Computed values

Task: estimate the PBEsol+D3(BJ) result for the (11-20) surface of GaAlAsSb in R3m (12.6 Å film).
Answer: E_vac − E_CBM 4.20 eV

Q: What does DFT-PBE give for a (010) slab of monoclinic AgAlSSe in Cc (slab thickness = 4.1 Å)?
A: The E_vac − E_CBM is 3.55 eV.

Q: What does DFT-PBE give for a sheet of Ga2TeS (remark: doubtful)?
A: The E_vac − E_CBM is 4.09 eV.

Task: estimate the hybrid DFT (HSE06) result for a (100) slab of tetragonal ordered AlP0.5As0.5 in P-4m2 (slab thickness = 6.0 Å).
Answer: E_vac − E_CBM 4.96 eV

Q: What does DFT-PBE give for a 2D sheet of ordered TiCl1.5Br1.5 (remark: doubtful)?
A: The E_vac − E_CBM is 5.13 eV.

Task: estimate the PBE+D3(BJ) result for a (110) slab of cubic BP (slab thickness = 14.4 Å).
Answer: E_vac − E_CBM 5.14 eV

Q: What does DFT-PBE give for a (010) slab of strontianite (SrCO3) in Pnma (slab thickness = 10.3 Å)?
A: The E_vac − E_CBM is 2.33 eV.

Q: What does HSE06@PBE give for a 2D sheet of monoclinic ordered Mg0.5Hg0.5I2 in P21/m (2 layers thick)?
A: The E_vac − E_CBM is 4.05 eV.

Task: estimate the DFT-PBEsol result for the (11-20) surface of CoAlO3 in R-3 (9.6 Å film).
Answer: E_vac − E_CBM 5.70 eV

Q: What does DFT-PBE give for a (10-10) slab of trigonal Al6C3SeS2 in P31m (slab thickness = 10.4 Å)?
A: The E_vac − E_CBM is 3.07 eV.

Task: estimate the r2SCAN+D3(BJ) result for a sheet of Hf3SnSe2S6 in C2/m (1 layer).
Answer: E_vac − E_CBM 6.24 eV

Q: What does DFT (LDA) give for a (010) slab of monoclinic ordered Si0.5Ge0.5 in Cm (hydrogen-terminated film, 4.0 Å thick)?
A: The E_vac − E_CBM is 2.85 eV.

Q: What does PBE+D3(BJ) give for a (110) slab of sphalerite-type CdSe (slab thickness = 10.8 Å)?
A: The E_vac − E_CBM is 4.34 eV.
Experiment gives CdSe (wurtzite, P63mc) an electron affinity of 4.95 eV (300 K).

Q: What does DFT (r2SCAN) give for a 2D sheet of Sn3Se2S4?
A: The E_vac − E_CBM is 5.26 eV.

Task: estimate the PBE+D2 result for a 2D sheet of 3R-MoS2 (2 layers thick) (remark: doubtful).
Answer: E_vac − E_CBM 4.15 eV
As measured, MoS2 (P63/mmc) has an electron affinity of 4 eV.

Task: estimate the HSE06@PBE result for the (100) surface of LiZnPS4 in I-4 (8.6 Å film).
Answer: E_vac − E_CBM 3.16 eV